formula, symmetry, theory, magnetic moment [μB/atom]
BaFe2P4, I4/mmm, r2SCAN, 0.00